DFT results

formula, system, method, remark, result
Cl-terminated Si0.5Ge0.5(100)-(2×1) with one Cl per dimer atom, "etch step (*Ge)GeCl3 → *GeCl + GeCl2(g) (GeCl2 leaving; once the site has reacted with 2 HCl), the Ge whose bonds of 2.15 Å and 2.49 Å are severed, initially bonded to Cl (2.15, 2.15, 2.16 Å) and Ge (2.49 Å), simulation cell of 1.22 nm²", r2SCAN+rVV10, includes the strain of a crowded layer; one random arrangement of the alloy, "change in the cell's outward dipole (at the transition state, from the surface before the step) -0.13 e Å; Hirshfeld charge of the reacting Cl atom (at the transition state) -0.09 e"
"OH-terminated SiO2(101) (α-cristobalite, single silanols, 4.9 OH nm⁻²)", "etch step (*O)SiCl3 + HCl(g) → *OH + SiCl4(g) (HCl breaking the last Si-O back bond; once the site has reacted with 2 HCl), computational cell spanning 1.63 nm² in the surface plane", r2SCAN+rVV10, -, "change in the cell's outward dipole (after the step, with any gaseous product gone, from the surface before the step) 0.03 e Å"
"hydroxylated MgO(111), with 13.1 bridging OH per nm²", "etch step *Mg + *OH + HF(g) → *Mg-F + H2O(g) (HF turning OH into H2O), 0.91 nm² cell", r2SCAN+rVV10, -, "change in the cell's outward dipole (after the step, with any gaseous product gone, from the surface before the step) -0.14 e Å"
hydrogen-terminated germanium (111) with one Ge-H bond per top-layer atom, "etch step (*Ge)SiH2(OH) + HCl(g) → *GeH + SiH2Cl(OH)(g) (HCl breaking the last Si-Ge back bond), computational cell spanning 1.25 nm² in the surface plane", r2SCAN+rVV10, -, "change in the cell's outward dipole (at the transition state, from the surface before the step) -0.20 e Å; Hirshfeld charge of the reacting Ge atom (at the transition state) 0.06 e; Hirshfeld charge of the reacting Si atom (at the transition state) 0.35 e; Hirshfeld charge of the reacting Cl atom (at the transition state) -0.22 e; Hirshfeld charge of the reacting H atom (at the transition state) -0.03 e; change in the cell's outward dipole (after the step, with any gaseous product gone, from the surface before the step) 0.11 e Å"
"AlN(10-10) with NH2 and H coadsorbed on all surface Al and N sites, respectively (one per site)", "reaction N-AlMeCl* + N → N-AlCl(CH2)* + NH (hydrogen abstraction by a radical; following N-H* + AlMe2Cl → N-AlMeCl* + CH4; the grafted Al is bonded to one N and one NH2 of the surface), calculated in a cell of 0.93 square nanometers", r2SCAN+rVV10, -, "change in the cell's outward dipole (after the step, with any gaseous product gone, from the surface before the step) -0.11 e Å"
Si (001) 2x1 (clean surface), "reaction H2O(g) → OH* + H* (dissociative adsorption) at facing atoms of two dimer rows (bare Si and bare Si), calculated in a cell of 2.36 square nanometers", r2SCAN+rVV10, "a state with two lone dangling bonds may have a lower, spin-polarized form", "change in the cell's outward dipole (with the products adsorbed, from the surface before the step) 0.16 e Å"